Calculated properties

| crystal | space group | system | functional | surface formation energy [J m⁻²] |
|---|---|---|---|---|
| Pd5Ag2Au5 | P-4m2 | (112) surface | r²SCAN | 1.30 |
| tetragonal Ta₆Rb₈O₁₉(001) slab | I4/m | - | r²SCAN | 0.42 |